Calculated properties

BaFeF₄ (space group Cmc2₁, no. 36) by r2SCAN+U -> density of states effective mass for electrons 0.87 m0, NC (300 K) 2.1e+19 per cm³, energy of the next same-spin conduction band above the lowest conduction band 0.15 eV, mh* (DOS) 40 m0, effective density of states in the valence band at 300 K 6.2e+21 per cm³, separation of the two highest valence bands in the VBM spin channel 0.00 eV
Na₅CaTaP₄ (space group Cc, no. 9) by r2SCAN -> density of states effective mass for electrons 0.83 m0, NC (300 K) 1.9e+19 per cm³, ΔE to next CB 0.48 eV, mh* 3.9 m0, mh* (DOS) 8.6 m0, effective density of states in the valence band at 300 K 6.3e+20 per cm³
SrNpIrO6 (space group P-31c) by r2SCAN -> density of states effective mass for electrons 9.9 m0, NC (300 K) 7.8e+20 per cm³, energy of the next same-spin conduction band above the lowest conduction band 0.00 eV, mh* 4.5 m0, mh* (DOS) 3.5 m0, effective density of states in the valence band at 300 K 1.7e+20 per cm³
Cs2NaTlSb2 (space group Ibam) by r2SCAN+rVV10 -> density of states effective mass for electrons 0.91 m0, NC (300 K) 2.2e+19 per cm³, ΔE to next CB 0.52 eV, mh* 0.65 m0, mh* (DOS) 0.84 m0, effective density of states in the valence band at 300 K 1.9e+19 per cm³
CsRb₂Tl₃Cl₆ (space group C2/m, no. 12) by r2SCAN+rVV10 -> density of states effective mass for electrons 0.50 m0, NC (300 K) 8.9e+18 per cm³, ΔE to next CB 0.61 eV, mh* 2.4 m0, mh* (DOS) 3.5 m0, effective density of states in the valence band at 300 K 1.7e+20 per cm³
K₃Ac₂BiS₆ (space group C2/m, no. 12) by r2SCAN+rVV10 -> density of states effective mass for electrons 1.9 m0, NC (300 K) 6.4e+19 per cm³, ΔE to next CB 0.17 eV, mh* 4.2 m0, mh* (DOS) 11 m0, effective density of states in the valence band at 300 K 9.6e+20 per cm³
Y₂ZnO₄ (space group Fd3̄m, no. 227) by r2SCAN -> density of states effective mass for electrons 0.37 m0, NC (300 K) 5.7e+18 per cm³, ΔE to next CB 1.58 eV, mh* 2.4 m0, mh* (DOS) 6.4 m0, effective density of states in the valence band at 300 K 4e+20 per cm³
La₂HgOsO₈ (space group C2/m, no. 12) by r2SCAN -> density of states effective mass for electrons 2.4 m0, NC (300 K) 9.5e+19 per cm³, ΔE to next CB 0.27 eV, mh* 3.4 m0, mh* (DOS) 3.9 m0, effective density of states in the valence band at 300 K 1.9e+20 per cm³